TaMoSe4 (P-6m2, No. 187) / revPBE / mean density of states in a window of roughly ±0.2 eV centred on E_F: 0.420 states/eV per atom
FeNiB (Ima2), +2.4% biaxial strain in the (001) plane / LDA (VWN) / mean density of states in a window of roughly ±0.2 eV centred on E_F: 0.807 states/eV per atom / spin polarization around the Fermi energy: -35.41 % / largest on-site spin moment: 1.731 μB